First-principles data

[HISS] interstitial H in amorphous InGaZnO4 of low density (4.75 g/cm³), mean over sites (remark: a learned potential made the glass; not checked against measurements; in r2SCAN it would probably ionise first at some sites): lowest single-hop barrier (charge -1, H moves among the metals) = 0.76 eV